Compound, Space group, System, Theory, Remark, [010] migration barrier ΔE_mig without zero-point vibrational energy (ZPVE) [eV], Activation energy for migration parallel to [010] including r2SCAN zero-point energy [eV]
titanium monosilicide, Pnma, "interstitial bromine (Brᵢ) diffusion, at rest Br takes a site of Si and pushes that atom out", r²SCAN+rVV10 on rescaled r²SCAN geometries, "not checked against measurements; the lowest interstitial has a host atom off its site, which may take a high barrier to reach; in the undisturbed crystal it would dissolve less, bind to vacancies more strongly and perhaps move faster; the small cell strains the interstitial, raising its energy; the small cell strains the saddle, raising its energy; reaching this path from the most stable site may cost more", 1.51, 1.51